DFT results

α-quartz germanium(IV) oxide [P3₁21, No. 152], Al_Ge, spin-polarized, total moment 1 μB at charge state 0 and 0 μB at charge state -1
functional: HISS
remark: this method missed its lab check
acceptor ionization energy (0/-1): 2.12 eV
E_CBM - E(0/-1): 4.79 eV

interstitial La in a-SiCN:H with 21 at.% H, averaged over the lowest-energy site in each cell
functional: r2SCAN meta-GGA
remark: not checked against measurements; the glass is a bond-switching model; the guest binds to a flaw of the glass in some cells
E(+1/0) - E_VBM: 2.20 eV

monoclinic hafnium(IV) oxide, (Liᵢ + Ti_Hf) complex, most favourable atomic arrangement for each defect charge
functional: DD-r2SCAN
remark: not checked against measurements
E(+1/0) - E_VBM: 3.69 eV
∂(ε(+1/0) − E_VBM)/∂P: 14 meV/GPa
d[EC − ε(+1/0)]/dP: -6 meV/GPa

Si (elemental silicon), Siᵢ, total magnetic moment 1 μB for q = +1 and 0 μB for q = 0, metastable configuration at q = 0
functional: HSE06 hybrid DFT
remark: one charge is never the lowest (negative U)
E(+1/0) - E_VBM: 0.74 eV
donor ionization energy (+1/0): 0.40 eV

ferroelectric lithium metatantalate [R3c, No. 161], Pt_Li
functional: HSE06 hybrid DFT
remark: spin-orbit coupling matters here, and is left out; less sure for a partly filled d or f shell; the carriers may be the host's own; a charge may not be stable; the host's gap is unsure
E(+4/+3) - E_VBM: 0.62 eV
E_CBM - E(+4/+3): 4.80 eV

added Sb atom in a-AlN, averaged over the lowest-energy site in each cell
functional: PBEsol on r2SCAN geometries
remark: not checked against measurements; a learned potential made the glass; charge or spin leaves the guest in some cells
E(+1/0) - E_VBM: 1.92 eV
acceptor ionization energy (0/-1): 1.97 eV

Mg3CdTe4 [P-43m], B on Te's site, an ordered alloy
functional: DD-RSH-CAM
remark: spin-orbit coupling matters here, and is left out; a lower state may be missing; a charge may not be stable; an unsure finite-size correction
E(+5/+4) - E_VBM: 0.27 eV
E_CBM - E(+5/+4): 3.08 eV

tetragonal rutile tin(IV) oxide, Ca_Sn, spin-polarized, total moment 3 μB at charge state +1 and 2 μB at charge state 0
functional: HISS
remark: the spin is unsure; this method missed its lab check
E(+1/0) - E_VBM: 0.92 eV
donor ionization energy (+1/0): 3.13 eV

4H-SiC [P63mc], C on Si's site next to vanadium (V, which isn't a vacancy) on Si's site, in its lowest form at each charge
functional: HSE06 hybrid DFT
remark: not checked against measurements
acceptor ionization energy (0/-1): 2.05 eV
∂(ε(0/-1) − E_VBM)/∂P: 16 meV/GPa
d[EC − ε(0/-1)]/dP: -13 meV/GPa

ceria (CeO2) [Fm-3m], Pb-for-Ce substitution
functional: HSE06 hybrid DFT
remark: spin-orbit coupling matters here, and is left out; r2SCAN misplaces the host's 4f levels; the host's gap may be too narrow
E(+3/+2) - E_VBM: 0.78 eV
E_CBM - E(+3/+2): 2.84 eV
E(+2/0) - E_VBM: 1.39 eV
E_CBM - E(+2/0): 2.24 eV
E(0/-2) - E_VBM: 2.09 eV
E_CBM - E(0/-2): 1.53 eV

wurtzite GaN [P63mc], Be on Ga's site next to Mn on Ga's site, in its lowest form at each charge
functional: HSE06 hybrid DFT
remark: its two charges lie on unlike sites or axes; not checked against measurements
acceptor ionization energy (0/-1): 1.35 eV
∂(ε(0/-1) − E_VBM)/∂P: 12 meV/GPa
d[EC − ε(0/-1)]/dP: 26 meV/GPa

ferroelectric lithium metaniobate, Sn_Nb
functional: HSE06 hybrid DFT
remark: a charge may not be stable; the carriers may be the host's own; the host's gap is unsure; not checked against measurements
E(+3/+2) - E_VBM: 1.08 eV
E_CBM - E(+3/+2): 4.05 eV

3R-moly disulfide, Ag_Mo
functional: r2SCAN+rVV10 with HSE06 band edges
remark: less sure for a partly filled d or f shell; a charge may not be stable; a lower state may be missing
E(-1/-2) - E_VBM: 1.16 eV
E_CBM - E(-1/-2): 0.27 eV

Y_Mo+V_Se defect complex in free-standing 2H-MoSe₂ single layer
functional: dielectric-dependent range-separated hybrid r2SCAN
remark: such values missed their lab check
E(+1/0) - E_VBM: 0.25 eV
donor ionization energy (+1/0): 2.19 eV
defect level ε(+1/0) with respect to the vacuum level: -5.74 eV
acceptor ionization energy (0/-1): 1.14 eV
E_CBM - E(0/-1): 1.29 eV
defect level ε(0/-1) with respect to the vacuum level: -4.84 eV

AlN (aluminium nitride), (V_N + Ge_Al) complex, total magnetic moment 0 μB for q = 0 and 1 μB for q = -1, metastable configuration at q = 0
functional: HSE06 hybrid DFT
remark: one charge is never the lowest (negative U)
acceptor ionization energy (0/-1): 4.72 eV
E_CBM - E(0/-1): 0.88 eV

tetragonal perovskite barium metatitanate, Bi_Ti
functional: DD-RSH-CAM
remark: the perfect host is probably unstable at 0 K; spin-orbit coupling matters here, and is left out; this method missed its lab check
E(+1/-1) - E_VBM: 2.33 eV
E_CBM - E(+1/-1): 1.98 eV